DFT results

Compound; Space group; Functional; Result
Rb2PaCl4F2; C2/m; HSE06 hybrid DFT; computed smallest valence-to-conduction band separation at the same k-point 3.35 eV
Ga₈Pd; I4/mmm, #139; r2SCAN meta-GGA; "width of the hyperbolic region 0.00 eV; average interband ε₂ between 800 and 2500 nm 79"
CuCeRb₂F₈; P1̄, #2; r2SCAN meta-GGA; volume per atom 16.4 A^3/atom
ZnCuLaGe₂; I4̄m2, #119; r2SCAN meta-GGA; DOS at EF 0.29 per eV per atom
Rb4CaPu3O12; Im-3m; r2SCAN shifted to the HSE06 gap; "long-wavelength index of refraction 2.27; ion-clamped dielectric constant 5.17; index of refraction at 589 nm 2.83; optical absorption edge at 1 μm⁻¹ (direct transitions only) 2.24 eV; computed absorption edge offset above Eg 0.22 eV; optical absorption edge at 10 μm⁻¹ (direct transitions only) 2.26 eV"
C-type CrP₃O₉; -; r2SCAN+U; elastic constant C46 4.4 GPa
Na-ordered P2-NaCo2O4; Pmmn; r2SCAN+U; "elastic constant C11 300 GPa; elastic constant C12 25.4 GPa; elastic constant C13 87.2 GPa; elastic constant C22 122 GPa; elastic constant C23 27.5 GPa; elastic constant C33 305 GPa"
TaBi₂LaO₇; Imma, #74; r2SCAN meta-GGA; "n(La 5d) per atom summed over filled states 1.1; DOS-weighted average of E − E_VBM over occupied La 5d states -3.65 eV; n(La 4f) per atom summed over filled states 0.2; DOS-weighted average of E − E_VBM over occupied La 4f states -2.43 eV; n(Bi 6s) per atom summed over filled states 1.8; DOS-weighted average of E − E_VBM over occupied Bi 6s states -8.75 eV"
BeNaB₃O₆; Pna2₁, #33; r2SCAN meta-GGA; "n(B 2p) per atom summed over filled states 1.1; DOS-weighted average of E − E_VBM over occupied B 2p states -4.34 eV; n(O 2p) per atom summed over filled states 4.9; DOS-weighted average of E − E_VBM over occupied O 2p states -2.61 eV"
CuNi₆Fe; P6̄m2, #187; r2SCAN meta-GGA; "Re εr at 633 nm wavelength -13; imaginary permittivity ε″ at 633 nm 26"
Al₃RuNi₂; P4/mmm, #123; r2SCAN meta-GGA; "size of the Ru NMR quadrupolar coupling CQ 55.2 MHz; highest NQR transition frequency for Ru 16.6 MHz"
Sn₂Ir₃Ge₂; C2/m, #12; r2SCAN meta-GGA; ρλ figure of merit along the worst transport axis 26.0 ×10⁻¹⁶ Ω m²